Simulation summary

Calculations on RuO4 adsorbed on a full inhibitor layer of 1-octanethiol (bound by OctSH → C8H17S* + ½ H2; 5.6 per nm²), less one molecule per cell, on bare (100) face of TiN (1.78 nm² cell, gas at 10 Pa) with transition-state theory on rev-vdW-DF2//r²SCAN+rVV10 (remark: not checked against measurements; the reference layer relaxed to a lower form; with estimated vibrations) yield a log10 of the equilibrium fractional coverage by the intact molecule, ignoring reactions (250 °C) of 0.0.
With transition-state theory on r²SCAN+rVV10, we obtain for H2 adsorbed on O-Ru(EtCp)*-modified a-HfO2 (6.7 OH per square nanometre), the chemisorbed product of O-H* + Ru(EtCp)(dmpd) → O-Ru(EtCp)* + Hdmpd (1.19 nm² cell, gas at 10 Pa) (remark: not checked against measurements; one patch of a glass that a learned potential made; the reference surface relaxed to a lower form) a log10 of the equilibrium fractional coverage by the intact molecule, ignoring reactions (250 °C) of -8.8.
With transition-state theory on r²SCAN+rVV10, we obtain for MoCl5 adsorbed on a full inhibitor layer of phenol (bound by phenol + OH* → C6H5O* + H2O; 4.1 per nm²) on a-SiO2 (4.1 OH/nm²) (1.45 nm² cell, gas at 10 Pa) (remark: not checked against measurements; one patch of a glass that a learned potential made; the slab has a lower form; with estimated vibrations) a log10 of the equilibrium fractional coverage by the intact molecule, ignoring reactions (400 °C) of -8.4.